formula; symmetry; system; method; remark; relative energy vs. Immm ordering [meV per atom]
ordered Si0.25Ge0.75O2; Pmmm; -; rigid-ion Morse (force field); -; 1.025
Hf2TiN3; C2/c; -; r2SCAN; doubtful: it includes the strain energy of another functional's geometry; -0.337
ordered Sn0.75Si0.25O2; Cmmm; Pmmm-ordered, unlike-pair fraction 50%; PBE; -; -13.31
ordered Ge0.25Si0.75O2; Pmmm; -; revPBE; doubtful: it includes the strain energy of another functional's geometry; 10.52